r2SCAN+rVV10 predicts that TmNdH2Br4 (P-6m2) has a valence-band separation Ev1 − Ev2 of 0.45 eV.
r²SCAN predicts that ZrCoCuS4 (Imma) has a valence-band separation Ev1 − Ev2 of 0.00 eV.
r2SCAN+rVV10 gives KSbS2 (C2/c) a valence-band separation Ev1 − Ev2 of 0.55 eV.
r2SCAN+rVV10 predicts that CaPb4S5 (Immm) has a valence-band separation Ev1 − Ev2 of 0.41 eV.
r²SCAN gives Cu2Na3RbAs2 (Pm) a valence-band separation Ev1 − Ev2 of 0.03 eV.
r²SCAN gives LiPO2F2 (C2/c) a valence-band separation Ev1 − Ev2 of 0.00 eV.
r²SCAN gives TiNaRb3O4 (P2_1/c) a valence-band separation Ev1 − Ev2 of 0.00 eV.
r²SCAN predicts that TiNa2PoO6 (R3) has a valence-band separation Ev1 − Ev2 of 0.00 eV.
r²SCAN predicts that Zn3NF3 (Pm-3m) has a valence-band separation Ev1 − Ev2 of 0.00 eV.
r²SCAN gives CsAc2IO8 (P2/m) a valence-band separation Ev1 − Ev2 of 0.62 eV.
r2SCAN+rVV10 predicts that C20H16F8I4O4 (P-1) has a valence-band separation Ev1 − Ev2 of 0.01 eV.
r²SCAN gives PaO2HSe (P2_1/m) a valence-band separation Ev1 − Ev2 of 0.13 eV.